When WMoSe3Te (space group Pmn21) is calculated with r2SCAN+rVV10, the hole effective mass mh* harmonically averaged over directions is 1.007 m0.
We ran GGA-PBEsol on Be2CdZnTe3Se (space group Cm) and found that its hole effective mass mh* harmonically averaged over directions is 0.252 m0, its Hill shear modulus is 28.16 GPa, its VRH Young's modulus is 72.24 GPa, its highest zone-center phonon frequency of the computed cell is 494.1 1/cm and its energy relative to the composition-weighted average of Be2CdZnTe4 and Be2CdZnSe4 in their Cm forms is -5.803 meV per atom.
When ScAl5N6 (scandium aluminum nitride) (space group P31m) is calculated with GGA-PBE (remark: doubtful), the hole effective mass mh* harmonically averaged over directions is 1.154 m0.
We ran PBE+D3(BJ) on an atomically thin sheet of Ga2SeS (space group R3m) (1 layer) and found that its hole effective mass mh* harmonically averaged over directions is 3.284 m0.
When Cd4Zn2Te3S3 (space group C2) is calculated with WC, the hole effective mass mh* harmonically averaged over directions is 0.178 m0.
When Li2PdH4 (space group I4/mmm) is calculated with LDA, the hole effective mass mh* harmonically averaged over directions is 1.191 m0, the Hill shear modulus is 14.15 GPa, the VRH Young's modulus is 37.59 GPa, the c11 is 100.0 GPa and the c12 is 7.36 GPa.
We ran PBE+D3(BJ) on an atomically thin sheet of Hf2TiSnS8 (hafnium titanium tin sulfide) (space group Cm) (2 layers) and found that its hole effective mass mh* harmonically averaged over directions is 0.397 m0.
We ran PBE+D3(BJ) on an atomically thin sheet of In3GaTe4 (indium gallium telluride) (space group Pm) (1 layer) and found that its hole effective mass mh* harmonically averaged over directions is 3.979 m0.
We ran LDA on AlGa3TeSeS2 (space group P1) and found that its hole effective mass mh* harmonically averaged over directions is 0.607 m0 and its energy relative to the composition-weighted average of Al4TeSeS2 and Ga4TeSeS2 in their Pm forms is -13.06 meV per atom.
When Cd4Mg3ZnTe8 (cadmium magnesium zinc telluride) (space group I-4m2) is calculated with PBE+rVV10L, the hole effective mass mh* harmonically averaged over directions is 0.245 m0.
When CdH2O2 (space group P-3m1) is calculated with r2SCAN+rVV10, the hole effective mass mh* harmonically averaged over directions is 1.137 m0.
When ZnSiN2 (space group P3m1) is calculated with RPBE, the hole effective mass mh* harmonically averaged over directions is 0.623 m0.
We ran GGA-PBEsol on Y3ScIn4Al4N12 (space group P3m1) and found that its hole effective mass mh* harmonically averaged over directions is 0.709 m0, its Hill shear modulus is 97.13 GPa, its VRH Young's modulus is 249.7 GPa, its c11 is 337.9 GPa, its c12 is 142.6 GPa and its c13 is 98.68 GPa.
We ran GGA-PBEsol on Ga3Al2PAs4 (space group Cm) and found that its hole effective mass mh* harmonically averaged over directions is 0.167 m0.
We ran PBE+D3 on Bi4S4Br3Cl (space group Pm) and found that its hole effective mass mh* harmonically averaged over directions is 0.820 m0.
When CdZnV2O7 (cadmium zinc vanadium oxide) (space group C2) is calculated with AM05 (remark: doubtful), the hole effective mass mh* harmonically averaged over directions is 2.723 m0.